Computed values

At the transition-state theory on PBEsol with r2SCAN+rVV10's prefactor level, one adsorbed tantalum atom at a step with a triangular microfacet (B type) on the (111) surface of copper (remark: the same calculation in r2SCAN+rVV10 missed its lab check on barriers; the adatom is metastable, as it's lower once it enters or rearranges the surface; functionals disagree on its spin; the prefactor is assumed, and may be tenfold off; only a scale, as the barrier is under 3 kT) shows a rate per path of descending the step by exchange (25 °C) of 3.4e+11 s⁻¹, a rate per path of descending the step by exchange (100 °C) of 4.6e+11 s⁻¹, a rate per path of descending the step by exchange (250 °C) of 6.5e+11 s⁻¹ and a rate per path of descending the step by exchange (400 °C) of 7.9e+11 s⁻¹. According to transition-state theory on r2SCAN+rVV10, an Ir monomer at a step with a close-packed edge row on Ir(100) (remark: this method missed its lab check on barriers; the prefactor is assumed, and may be tenfold off) has a rate per path of descending the step by exchange (25 °C) of 2.4e-08 s⁻¹, a rate per path of descending the step by exchange (100 °C) of 0.00024 s⁻¹, a rate per path of descending the step by exchange (250 °C) of 8.5 s⁻¹ and a rate per path of descending the step by exchange (400 °C) of 2900 s⁻¹.